Simulation summary

## rutile MgF2 (P42/mnm), substitutional Ir on the Mg site
HSE results
distance from the Ir atom to its nearest neighbour, F (charge +2): 1.90 Å
displacement of the Ir atom from the lattice site (charge +2): 0.00 Å
distance from the Ir atom to its nearest neighbour, F (charge +1): 2.00 Å
displacement of the Ir atom from the lattice site (charge +1): 0.00 Å
distance from the Ir atom to its nearest neighbour, F (charge 0): 2.04 Å
displacement of the Ir atom from the lattice site (charge 0): 0.01 Å